Calculated properties

- Al<sub>6</sub>N<sub>2</sub>P<sub>3</sub>As (P3m1): PBEsol (remark: without LO-TO splitting) highest optical phonon frequency at Γ 713 1/cm
- ScGaY<sub>2</sub>N<sub>4</sub> (Cmmm): PET-OMAD-S (machine-learned potential) formation energy from the elements -1.4 eV atom⁻¹
- YSc2InP (P4/mmm): r2SCAN theoretical band-gap energy 0.0 eV
- AgAl<sub>5</sub> (P-3m1): HSE06 (remark: doubtful: it includes the strain energy of another functional's geometry) formation energy from the elements 0.0 eV atom⁻¹